First-principles data

formula	case	method	remark	isotropic hyperfine coupling constant of ⁵⁹Co [MHz]	axial hyperfine interaction constant b for Co-59 (A∥ = a + 2b) [MHz]
monoclinic hafnia	substitutional Co impurity at the Hf site (Co_Hf), charge -1, spin 2, about C1 symmetry, nucleus: Co with 5 O at 1.92 to 2.26 Å, part of the defect and with the most spin	HSE06	transition-metal guests' couplings missed their lab check; the orbital term is left out, and may be large	-170	42.4